Simulation summary

MgCd4Se3Te2 [R3m]
functional: PBE+D4
orientationally averaged effective hole mass (harmonic average): 0.217 m_e

tetragonal Mg1 Mn1 Se2 [I4_1/amd]
functional: PBEsol
remark: doubtful
orientationally averaged effective hole mass (harmonic average): 0.551 m_e

rhombohedral Al1 Bi1 O6 Sc2 [R3]
functional: PBE
orientationally averaged effective hole mass (harmonic average): 1.751 m_e

orthorhombic Br2 I2 Mg1 Pb1 [Pmm2]
functional: PBE+D3(BJ)
remark: doubtful
orientationally averaged effective hole mass (harmonic average): 1.457 m_e

high-temperature Ru2Ge3, ε_biax = -0.75% in the (001) plane
functional: r2SCAN
orientationally averaged effective hole mass (harmonic average): 0.261 m_e
total energy per atom referenced to zero strain: 2.023 meV/atom
average in-plane stress (tensile positive): -2.666 GPa

SrSc2ZrO6 [Pmc21]
functional: PBEsol
orientationally averaged effective hole mass (harmonic average): 1.611 m_e

orthorhombic B3 N2 P1 [Imm2]
functional: GFN1-xTB (tight binding)
remark: doubtful
orientationally averaged effective hole mass (harmonic average): 0.474 m_e

MgPb2Zn5Te8 [P3m1]
functional: PBEsol
orientationally averaged effective hole mass (harmonic average): 0.511 m_e

Pb3HfZr2O9 [Cmmm]
functional: PBE
remark: doubtful
orientationally averaged effective hole mass (harmonic average): 1.909 m_e

cubic I1 K1 [Pm-3m]
functional: r2SCAN
orientationally averaged effective hole mass (harmonic average): 0.850 m_e
modulus of rigidity (Hill average): 7.19 GPa
Young's modulus (Voigt–Reuss–Hill average): 18.55 GPa
c11: 36.40 GPa
c12: 3.94 GPa
experiment: I1 K1 (Fm-3m): shear modulus 6.21 GPa, Young's modulus 14 GPa

tetragonal ordered Mg0.25Cd0.5Zn0.25Se [I-4], ε_biax = +1.2% in the (001) plane
functional: WC
orientationally averaged effective hole mass (harmonic average): 0.257 m_e

orthorhombic O4 Si1 Zr1 [P2_12_12]
functional: r2SCAN+rVV10
orientationally averaged effective hole mass (harmonic average): 1.504 m_e

orthorhombic Nb1 O6 Sc1 Sn2 [Amm2]
functional: PBE
orientationally averaged effective hole mass (harmonic average): 0.608 m_e
modulus of rigidity (Hill average): 27.92 GPa
Young's modulus (Voigt–Reuss–Hill average): 75.13 GPa

orthorhombic ordered Sn0.25Ge0.5Si0.25O2 [Imm2], external pressure of 8 GPa
functional: LDA
orientationally averaged effective hole mass (harmonic average): 1.245 m_e

monoclinic ordered In0.5Ga0.5S0.5Te0.5 [Pm]
functional: r2SCAN
orientationally averaged effective hole mass (harmonic average): 1.426 m_e

tetragonal SnTiO3 [P4mm]
functional: PBE
orientationally averaged effective hole mass (harmonic average): 0.480 m_e

tetragonal Cu1 Ge1 In1 S4 [I-4], ε_biax = +1.2% in the (001) plane
functional: PBE
remark: doubtful
orientationally averaged effective hole mass (harmonic average): 0.535 m_e

orthorhombic Mg3 Se1 Te2 [Imm2]
functional: PBEsol
remark: doubtful
orientationally averaged effective hole mass (harmonic average): 0.756 m_e

Pb2SnTiO6 [Pmm2], +6.75% shear strain between [100] and [010]
functional: PBE
remark: doubtful
orientationally averaged effective hole mass (harmonic average): 0.691 m_e

TaNb2SbO10 [P4mm]
functional: PBE
orientationally averaged effective hole mass (harmonic average): 1.504 m_e

monoclinic Ge1 O6 Si1 Sn1 [P2]
functional: r2SCAN
remark: doubtful
orientationally averaged effective hole mass (harmonic average): 2.751 m_e

Mg2HfZrO6 [Fm-3m]
functional: SCAN
remark: doubtful
orientationally averaged effective hole mass (harmonic average): 1.556 m_e

tetragonal Al2 La1 O6 Y1 [I-42m]
functional: PBE
remark: doubtful
orientationally averaged effective hole mass (harmonic average): 1.108 m_e

rhombohedral BaTiO3, +2.4% biaxial strain in (0001), no Poisson relaxation
functional: PBE
orientationally averaged effective hole mass (harmonic average): 1.514 m_e
total energy per atom referenced to zero strain: 11.89 meV/atom
average in-plane stress (tensile positive): 5.894 GPa

orthorhombic ordered W0.25Mo0.75Se2 [Pmm2], +1.2% shear deformation between [100] and [010]
functional: PBE+D3(BJ)
orientationally averaged effective hole mass (harmonic average): 0.904 m_e
total energy per atom referenced to zero strain: 0.208 meV/atom
shearing stress: 0.275 GPa

Pb1 S1, isolated sheet
functional: LDA
orientationally averaged effective hole mass (harmonic average): 0.160 m_e
mean 2D Young's modulus: 57.95 N/m

Cd2SSe [I212121], -2% biaxial strain in the (001) plane
functional: r2SCAN
orientationally averaged effective hole mass (harmonic average): 0.291 m_e
total energy per atom referenced to zero strain: 3.413 meV/atom
average in-plane stress (tensile positive): -0.935 GPa

monoclinic C2 N2 Sr1 Te2 [C2/c]
functional: PBEsol
remark: doubtful
orientationally averaged effective hole mass (harmonic average): 1.182 m_e

orthorhombic Ga3 Sb5 Sc2 [Imm2], at the lattice parameters of Ga3Al2Sb5
functional: PBEsol
orientationally averaged effective hole mass (harmonic average): 0.485 m_e

trigonal Cd5 S5 Se1 Zn1 [P31m]
functional: rSCAN
orientationally averaged effective hole mass (harmonic average): 0.406 m_e

monoclinic Hg2 Te3 Zn1 [C2], uniaxially strained by +1% along [100]
functional: r2SCAN+SOC
remark: doubtful
orientationally averaged effective hole mass (harmonic average): 0.495 m_e

monoclinic Al1 B2 N3 [Cm], ε_biax = +2.4% in the (001) plane
functional: rev-vdW-DF2
orientationally averaged effective hole mass (harmonic average): 1.083 m_e
total energy per atom referenced to zero strain: 20.01 meV/atom
average in-plane stress (tensile positive): 15.24 GPa